With DFT-r2SCAN, we obtain for CaB4 (P4/mbm) (remark: +1.03 eV and +0.97 eV on other faces) an E_ads(H) − E_ads(Cl) (r2SCAN) of 0.64 eV.